Computed values

Within r²SCAN+rVV10, TiTaC2 (space group Pmmn) (+4.5% shear strain between [001] and [100]) is found to have an electronic density of states near the Fermi level (within about 0.2 eV) of 0.285 states/eV per atom, a strain energy of 17.36 meV per atom and a shearing stress of 11.59 GPa.
the rubidium gold indium iodide Rb2AuInI6 (space group P4/mmm, tetragonal) was studied in LDA, where its electronic density of states near the Fermi level (within about 0.2 eV) equals 0.118 states/eV per atom.